decomposition of surface-bound HN(CH3)2 to surface-bound CH3NHCH2 and hydrogen adatom on Ru(10-11) | optB88-vdW//rev-vdW-DF2 (remark: the same calculation in rev-vdW-DF2 missed its lab check) | activation barrier from the adsorbed reactant: 0.64 eV | energy of the transition state relative to the gas-phase reactant: -0.91 eV
Cu(CH3N(CH3)CH2CH(CH2)O)* → Cu* + CH3N(CH3)CH2CH(CH2)O* on θ-CuAl2(001) (Al termination) | r2SCAN+rVV10//rev-vdW-DF2 (remark: the same calculation in rev-vdW-DF2 missed its lab check) | activation barrier from the adsorbed reactant: 0.54 eV